{"compound": "m-HfO2", "system": "complex formed by a Ba-for-Hf substitution and a Ti-for-Hf substitution (Ba_Hf–Ti_Hf), in the q = -2 charge state", "method": "r²SCAN", "QTAIM charge of a single O atom 1.1 Å away from the defect centre [e]": -1.17, "QTAIM charge of a single O atom 2.0 Å away from the defect centre [e]": -1.29, "QTAIM charge of a single O atom 2.3 Å away from the defect centre [e]": -1.26, "QTAIM charge of a single O atom 2.7 Å away from the defect centre [e]": -1.33, "QTAIM charge of a single Hf atom 3.0 Å away from the defect centre [e]": 2.63, "QTAIM charge of a single O atom 3.0 Å away from the defect centre [e]": -1.35}